Computed values

transition state in the aqueous oxidation of the Ge-Ge bond of GeH(GeH3)2-GeH3 (a cluster model of germanium) by H2O2 with F⁻, 3 further explicit waters, etchant at 1 mol/L, its parts already together, one-step oxidation; at this point: 2 Ge-O bonds form, Ge-Ge breaks, O-O breaks and H transfer
functional: ωB97M-V/SMD//B3LYP-D4
WBI(Ge–Ge_leaving): 0.75
IAO-derived charge of the germanium center: 0.04 e
net atomic charge of the leaving Ge from IAO population analysis: 0.44 e
Wiberg bond index of the forming Ge–O bond: 0.18